AlGa3N4 (P3m1) / HSE06@PBE / theoretical VBM–CBM gap 3.66 eV [lab value: Al0.25Ga0.75N (alloy, amorphous): optical gap 4.1 eV (film, from transmission cutoff near 300 nm, UV-visible transmission)]
rutile SnO2 (P42/mnm) / PW91 / theoretical VBM–CBM gap 0.41 eV [lab value: band gap 3.6 eV (bulk)]